Calculated properties

At the SevenNet-0 (machine-learned potential) level, Ni₂CoFe [P-3m1, No. 164] shows an elastic constant C44 of 78.12 GPa, a Hill-averaged Poisson ratio of 0.326, a polycrystalline longitudinal sound velocity of 5.685 km s⁻¹, a v_t (polycrystal) of 2.891 km s⁻¹ and a Θ_D (elastic) of 436.7 K.
At the r²SCAN level, Ni₇Pd₃Fe₂ [Cmmm, No. 65] shows a DOS within ~0.4 eV of E_F of 0.811 states/eV per atom, a near-E_F spin polarization of -65.70 %, a maximum spin magnetic moment on a single atom of 3.360 μ_B and an enthalpy of mixing ΔH_mix from the Cmmm end members Fe₅Ni₇ and Pd₅Ni₇ of -54.32 meV/atom.
At the r²SCAN level, V substituting for Ta (next to 5 Ta and 3 W) in Ta4W3 [R-3m] (1 in 16) shows a cell parameter a of 4.558 angstrom, a unit-cell edge length c of 19.58 angstrom, a ⟨d⟩ from the doped site to its 8 NNs of 2.753 angstrom and a volume change per atom of -0.846 %.
According to r²SCAN, Pt substituting for Ru in RuNi7 [Fm-3m] (1 in 4) has a substitutional energy of -0.72 eV.
According to PBEsol, the (110) surface of K2MnH6 [Fm-3m] (11.4 Å film) has a net magnetic moment μ of 0.33 Bohr magnetons per atom.
At the MACE-MPA-0 (machine-learned potential) level, MnPdAu4Ni6 [Pmm2] shows an E_form of 0.10 eV atom⁻¹.
According to r²SCAN+SOC, the (010) surface of WRuCu2Al6 [Amm2] (6.4 Å film) has a work function Φ of 4.57 eV.
At the PBEsol level, In₄PdLa [Cmcm, No. 63] shows a compression modulus of 74 GPa.